DFT results

Within r²SCAN with HSE06 band edges, the NbH<sub>2</sub>/4H-SiC(0001) interface (remark: this method failed its lab check) is found to have a Schottky barrier to the conduction band of 0.71 eV and a Schottky barrier to the valence band of 2.42 eV.
HfSiO<sub>4</sub>(110) on top of RuO<sub>2</sub>(100) was studied in r²SCAN+rVV10 (remark: an idealized interface; this method failed its lab check), where its inverse areal capacitance of the interface with ions free to relax equals -0.7 m²/F and its added EOT (electronic + ionic response) equals -0.2 Å.